Calculated properties

AlN(0001), with NH2 on three in four of the top Al atoms and NH3 on the rest, (1-ethyl-1,4-cyclohexadiene)(ethylbenzene)ruthenium adsorbed, 1.00 nm² cell
functional: HSE06-D3(BJ)//r²SCAN+rVV10
remark: not checked against measurements; crowded by its periodic images; the polar slab has an unscreened field
molecular E_ads, negative for exothermic adsorption: -0.96 eV

W (space group Im3̄m, cubic), substitutional Bi on the W site at the maximum of the generalized stacking fault energy (GSFE) curve for 1/2[111̄] slip on the (112) plane
functional: DFT-r2SCAN
Bader charge of Bi at the site nearest the fault plane: -0.25 e
nearest-neighbour distance of Bi at the site closest to the fault plane: 2.78 Å
bismuth Bader net charge away from the fault (bulk-like site): -0.25 e
shortest interatomic distance to Bi at a site far from the fault: 2.827 Å
relaxation volume at a bulk-like site far from the fault plane: 6.3 Å^3

the C11b MoSi2(110) / 2.8 F atoms per nm² / C11b MoSi2(110) junction, listed from the bottom up, close-packed rows parallel
functional: DFT-r2SCAN
remark: an idealized interface
mean Bader charge of the interlayer's F atoms: -0.94 e
shortest F–Si interatomic distance: 1.74 Å
shortest F–Mo interatomic distance: 3.26 Å

Ni(tmeda)Cl2 adsorbed on Ni(111), tmeda: tetramethylethylenediamine
functional: detailed balance with unit sticking on rev-vdW-DF2
remark: this method missed its lab check on binding energies; some starts fell apart, so it may be short-lived
log10 k_des(200 °C) in s⁻¹: -6.3
log10 k_des(300 °C) in s⁻¹: -2.4
log10 k_des(400 °C) in s⁻¹: 0.4

SiO₂(0001) (α-quartz, 9.7 geminal silanols per nm² as prepared) after adsorption of HCl to a coverage of 0.7 per nm², reaction HCl(g) → HCl(surface, split or whole), 1.44 nm² cell
functional: RPBE//r²SCAN+rVV10
remark: not checked against measurements
avg. reaction energy, zero to current coverage: -0.01 eV

gas-phase reaction Si(NMe2)3(StBu) → Si(NMe2)3(SH) + Me2C=CH2
functional: transition-state theory on r²SCAN-D4//PBE0-D3(BJ)
remark: not checked against measurements
lg(k∞/s⁻¹) at T = 200 °C: -6.9
lg(k∞/s⁻¹) at T = 300 °C: -3.2
lg(k∞/s⁻¹) at T = 400 °C: -0.6

MgO, nickel interstitial, neutral
functional: r²SCAN + T-matrix
remark: not checked against measurements; rough, as an atom is too loosely held to be harmonic
phonon-scattering resonance frequency f_res: 1.6 THz

amorphous SiO2 on amorphous InGaZnO4 (model 2), Zn atom (bonded to 5 O at 1.91 to 2.20 Å; 1.2 Å into the amorphous InGaZnO4 from the interface) in a stack
functional: DFT-HSE06
remark: one small model of the interface
Zn IAO charge (ground state): 1.54 e

the reaction CH3CH2C(O)CCHCCHCH* → CH3CH2C(O)CCHC* + C2H2* on Mo(110)
functional: harmonic transition-state theory on r²SCAN+rVV10//rev-vdW-DF2
remark: the same calculation in rev-vdW-DF2 missed its lab check on barriers; the barrier may be too low, as DFT didn't follow the whole path
log10 of the forward rate coefficient in s⁻¹ at 200 °C: 7.0
log10 of the forward rate coefficient in s⁻¹ at 300 °C: 8.1
log10 of the forward rate coefficient in s⁻¹ at 400 °C: 8.9
log10 of the site-normalized backward rate constant in s⁻¹ at unit coverages, 300 °C: 1.8

otherwise H-terminated Si(001)-2×1, band of the umbrella of SiH3 bonded to Si (one mode per cell) at the reacting site after the step Si2H6(g) → Si2H5* + H* (at the two atoms of one dimer (bare Si and bare Ge)), 2.4 nm² cell
functional: DFT-PBEsol
remark: the product may have lower forms
wave number (harmonic): 812 cm⁻¹

interstitial H near the interface of amorphous Al2O3 on amorphous InGa3Zn2O8, 1.9 Å into the amorphous Al2O3 from interface 1, bonded to 1 O at charge +1, bonded to 1 Ga at charge -1
functional: TASK
remark: one site in one model; shallow levels aren't counted
stable defect charge from VBM to CBM of amorphous InGa₃Zn₂O₈: 1 e

bare Re(0001) surface, etch step HF(g) → F (on 3 Re) + H (on 3 Re) (HF breaking its H-F bond), 1.05 nm² cell
functional: r²SCAN+rVV10
difference in zero-point energy between the transition state and the adsorbed state (TS minus adsorbed): -0.13 eV
ZPE(TS) − ZPE(separated reactants): -0.10 eV
ZPE contribution to the adsorption energy of the unreacted adsorbed state: 0.03 eV
zero-point energy correction to the reaction energy, from separated reactants to product: -0.01 eV

P42/mnm SnO₂ with [Mo_Sn] = 1.1×10²¹ cm⁻³ (4.17% of Sn sites), periodic array of neutral dopants, at the undoped r2SCAN lattice, no spin-orbit coupling
functional: LAK on r²SCAN geometries
remark: not checked against measurements
mean energy of the second-lowest minority-spin Mo d level in the conduction band (above the valence band edge): 4.73 eV
bottom of the second-lowest minority-spin Mo d level in the conduction band (above the valence band edge): 4.44 eV
top of the second-lowest minority-spin Mo d level in the conduction band (above the valence band edge): 4.86 eV
filling of the second-lowest minority-spin Mo d level in the conduction band: 0.0 %
share on Mo of the second-lowest minority-spin Mo d level in the conduction band: 60 %

N_Al defect in the topmost plane of the Al-terminated (100) surface of NiAl, N relaxes off the site
functional: RPBE on rescaled rev-vdW-DF2 geometries
remark: the same calculation in rev-vdW-DF2 missed its lab check on pure metals; the clean slab may be magnetic; metastable, as the impurity lies over 1 eV lower away from the site
reaction energy of N-for-Al substitution by NH₃ gas, with 3/2 H₂(g) and solid Al as by-products: 2.89 eV

aqueous [Ga(NH3)2(H2O)4]³⁺, octahedral, singlet
functional: B3LYP-D4/C-PCM with no outer waters
harmonic wavenumber of the highest-frequency mode: 3793 cm⁻¹

e + TiFCl₂ → Cl + TiFCl+ + 2e (dissociative ionization, gas phase)
functional: r²SCAN-D4//ωB97X-D3(BJ)
remark: not checked against measurements; an electronic state is unsure
thermochemical threshold E_th(0 K): 12.72 eV

gaseous bis(1-dimethylamino-2-methyl-2-propoxo)germanium (Ge(dmamp)2), C atom (bonded to 3 H and C; the lower in binding energy of 2 such; one of 2 alike), isolated molecule
functional: PBEsol ΔSCF on r²SCAN+rVV10 geometries
C 1s core ionization energy (vacuum-level reference, calibrated using one measured peak): 289.70 eV
E_B(C 1s) − E_B(C 1s of C bonded to 4 H in gas-phase CH₄): -1.14 eV

unsupported 2-cation-layer Hf₀.₅Zr₀.₅O₂ (001) slab cleaved from the monoclinic P21/c phase, Hf and Zr in alternate planes, in-plane lattice relaxed, with areas as cut, bare
functional: r²SCAN+rVV10
remark: not checked against measurements; the film left that phase as it relaxed, and what it became depends on the search
surface excess energy per unit area relative to the parent crystal, averaged over both sides: 1.063 J m-2
ΔE vs. bulk monoclinic (P21/c): 883.1 meV per cation
vacuum-level difference ΔE_vac between the two sides (absolute value): 0.00 eV

uptake of dissolved C₆H₅N₃ by the aqueous [Au(H₂O)₂]⁺ cation to form [Au(C₆H₅N₃)(H₂O)]⁺ with loss of one H₂O, ligand, in any protonation state: benzotriazole
functional: r²SCAN-D4/SMD//B3LYP-D4 with 12 explicit outer waters
remark: the same calculation in ωB97M-V/SMD missed its lab check; the method's mean absolute error on like measurements is 1.9 log units
log K for binding at 25 °C: 9.2

the aqueous cleavage of the Si-O bond of Si(CH3)3-OSiH3 (a cluster model of a low-k organosilicate) by water (helped by ethylenediamine), 3 further explicit waters, etchant at 1 mol/L, associative path
functional: LC-ωPBE-D3(BJ)/SMD//B3LYP-D4
remark: this method missed its lab check
ΔG of the reactant complex vs. separated reactants (25 °C): 21.9 kJ/mol
Gibbs energy of activation for TS1 measured from the separated reactants (Si-O formation and H transfer, 25 °C): 88.7 kJ/mol
Gibbs free energy of the intermediate (adduct) relative to the separated reactants at 25 °C: 82.8 kJ/mol
G_rel(TS2) at 25 °C (Si–O bond rupture, isolated reactants = 0): 86.5 kJ/mol
relative free energy of the product complex (PC) at 25 °C, with the sum of the isolated reactants set to zero: 25.2 kJ/mol

the aqueous cleavage of the Al-O bond of [Al(OH)3-OSi(OH)3]⁻ (a cluster model of a silicate of Al) by acid hydrolysis with H3O⁺, 3 further explicit waters, etchant at 1 mol/L, hydrolysis
functional: r²SCAN-D4/SMD//B3LYP-D4
remark: this method missed its lab check; the change with temperature is unreliable; the metal has fewer neighbors than in many solids, so may react far more easily than its film; the metal may hold too few waters; ωB97M-V's barriers on metals are below measured ones; forms with a further bridge, which can be much lower, were left out
log10 of the per-bond transition state theory rate in s⁻¹ at 80 °C in 1 M etchant: 6.3
log10 of the per-bond transition state theory rate in s⁻¹ at 160 °C in 1 M etchant: 7.4

amorphous Al2O3 with 7.2 OH per nm², reaction MoCl5 → MoCl4* + Cl* at a full inhibitor layer of trichloro(propyl)silane (bound by Si(nPr)Cl3 + H* → SiC3H7Cl2* + HCl; 2.7 per nm²), 1.11 nm² cell, gas at 10 Pa
functional: transition-state theory on r²SCAN+rVV10
remark: not checked against measurements; from a constrained structure, not a true saddle; in the adsorbed product the ligand only bridges to the surface; one patch of a glass that a learned potential made; the product can fall back, so it assumes a further step that takes 1 s; the slab has a lower form; with estimated vibrations
log₁₀ of the net reaction rate per surface site (s⁻¹) at 250 °C, side reactions ignored: -19.3
log₁₀ of the net reaction rate per surface site (s⁻¹) at 400 °C, side reactions ignored: -18.1
log₁₀ of the net reaction rate per surface site (s⁻¹) at 550 °C, side reactions ignored: -17.3

SiF₂CH₃* → SiFCH₃* + F* on the Si-terminated C54-TiSi₂(111) surface
functional: RPBE//rev-vdW-DF2
energy barrier for the surface reaction from the adsorbed initial state: 0.29 eV

amorphous InGaZnO4 (cooled at 3 K/ps)
functional: DFT-r2SCAN
remark: a learned potential made the glass
population of 2-fold O sites as a share of all O: 0 %
population of 3-fold O sites as a share of all O: 48 %
population of 4-fold O sites as a share of all O: 52 %
population of 5-fold O sites as a share of all O: 0 %

amorphous In-Ga-Zn oxide (In:Ga:Zn = 4:2:3), In atom (bonded to 6 O; to 5 O without the defect; 2.81 Å from the defect) at interstitial H (charge -1; as a hydroxyl; nearest metals Zn at 2.7 Å, Ga at 2.7 Å, Zn at 2.7 Å, In at 2.8 Å and In at 3.0 Å)
functional: HSE06 on r²SCAN geometries
remark: such values missed their lab check, which had only other elements; a learned potential made the glass; metals trap two of the electrons, and in HSE06 such forms are almost never as stable as charge +1; includes a lasting rearrangement of the glass; the sign means little, as η is near 1
¹¹⁵In C_Q: -142 MHz

interstitial H in the SiO₂/Si(110) interface region, 3.4 Å into the Si from interface 2, bonded to 2 Si at charge +1, bonded to 1 Si at charge -1
functional: HISS
remark: one site in one model; its depth differs with its charge; the same calculation in HSE06 missed its lab check
U_eff (q = 0): 0.02 eV

thermal ALD of Al3Sc on Al/Sc-terminated Al3Sc(111) from Sc(N(CH3)2)3, then AlI3, then H2, doses: 10 Pa for 2 s then 100 Pa for 10 s then 100 Pa for 10 s, with 5 s purges
functional: a mean-field microkinetic model on optB88-vdW//rev-vdW-DF2 (worse than guessing on published processes)
remark: this model missed its lab check; growth from the precursor alone may be false; the model has no sink for the precursor's carbon, so any that stays limits growth; saturation is unsure, as dense layers rebuild the surface; no growth of Al3Sc, with solid ScN favoured; that may be false, as this functional puts deposition too far uphill; not yet steady; the outcome rests on a by-product's vapour pressure, which is very unsure
net Al deposition per ALD cycle at 300 °C: -0.16 atoms/nm²
net Sc deposition per ALD cycle at 300 °C: -0.046 atoms/nm²

Ge(100)-(2×1), with one OH and one H on each dimer, and every OH on the same side of the row, Si atom (in SiH3; bonded to 3 H, and to O of the surface) of the adsorbed product of the step O-H* + SiH3(NiPr2) → O-SiH3* + HNiPr2, coverage 0.78 per nm²
functional: r²SCAN ΔSCF on r²SCAN+rVV10 geometries
remark: its lab check passed, but had no case like this; the product may have lower forms
Si 2p3/2 core-electron binding energy (CEBE) from the adsorbate-free substrate's vacuum level on a scale anchored to one measured line: 105.66 eV

solution-phase reaction H₂O + Si(OH)(OSiH₃)₂(NHSiH₃) → SiH₃(NH₂) + Si(OH)₂(OSiH₃)₂ (solvent: water), undissociated molecules at 1 mol/L in pure water, no explicit solvent
functional: PBE0-D3(BJ)/SMD//B3LYP-D4
remark: checked against only a few measurements
G(products) − G(reactants) at 25 °C: -32.4 kJ/mol

gas-phase ligand exchange Ir(acac)(CO)2 + AlI3 → IrI(CO)2 + Al(acac)I2, acac: acetylacetonate
functional: ωB97M-V//ωB97X-D3(BJ)
Eckart transmission coefficient for the highest-energy transition state at 100 °C: 1
Eckart transmission coefficient for the highest-energy transition state at 200 °C: 1
Eckart transmission coefficient for the highest-energy transition state at 300 °C: 1
Eckart transmission coefficient for the highest-energy transition state at 400 °C: 1

gallium zinc oxide (amorphous, 1 Ga per 2 Zn), O atom (bonded to 2 Ga and 2 Zn; 3.11 Å from the defect) at interstitial H (charge -1; as a hydroxyl; nearest metals Ga at 2.3 Å, Zn at 2.3 Å, Zn at 2.4 Å, Zn at 2.6 Å and Zn at 2.7 Å)
functional: DFT-r2SCAN
remark: such values missed their lab check; a learned potential made the glass; metals trap two of the electrons, and in HSE06 such forms are almost never as stable as charge +1; includes a lasting rearrangement of the glass; the sign means little, as η is near 1
¹⁷O quadrupolar coupling constant C_Q: 3.64 MHz
EFG asymmetry parameter η: 0.96

amorphous indium gallium zinc oxide with an atomic ratio of In:Ga:Zn = 2:3:1, O atom (bonded to 3 Ga; 3.93 Å from the defect) at interstitial H (charge -1; as a hydroxyl; nearest metals Zn at 2.5 Å, Ga at 2.5 Å, Ga at 2.6 Å, Ga at 2.8 Å and Ga at 3.2 Å)
functional: LAK on r²SCAN geometries
remark: such values missed their lab check; a learned potential made the glass; metals trap two of the electrons, and in HSE06 such forms are almost never as stable as charge +1
¹⁷O quadrupolar coupling constant C_Q: 5.98 MHz